DFT results

## the reaction SiH2SiH* → SiH2* + SiH* on Co/Si-terminated CoSi2(110)
optB88-vdW//rev-vdW-DF2 results
remark: the same calculation in rev-vdW-DF2 missed its lab check; the barrier may be far too high, as the path may not begin at the reactant's lowest pose; no saddle, as the path falls straight to the products
energy of the proposed path's top above the adsorbed reactant: 0.70 eV

## the reaction O2* → 2 O* on Ru(0001) precovered with 1.3 hfac per nm², 1.59 nm² cell, hfac: hexafluoroacetylacetonate
r2SCAN+rVV10//rev-vdW-DF2 results
remark: the same calculation in rev-vdW-DF2 missed its lab check on clean surfaces' barriers; an adsorbed state may be short-lived; it may split as it lands; no saddle was found on the path
energy of the proposed path's top above the adsorbed reactant: 0.00 eV

## bond scission of adsorbed BHF2 that gives BF2* and H* on platinum (111)
RPBE//rev-vdW-DF2 results
remark: no saddle was found on the path
energy of the proposed path's top above the adsorbed reactant: 0.02 eV
energy of the proposed path's top relative to the gas-phase reactant: 0.08 eV

## reaction Cu(acac)2* → Cu(acac)* + acac* on Al/Cu-terminated θ-CuAl2(101), acac: acetylacetonate
rev-vdW-DF2 results
remark: this method missed its lab check; it probably has a faster way to split; no saddle was found on the path; further bonds break past the saddle
energy of the proposed path's top above the adsorbed reactant: 0.00 eV
energy of the proposed path's top relative to the gas-phase reactant: -4.47 eV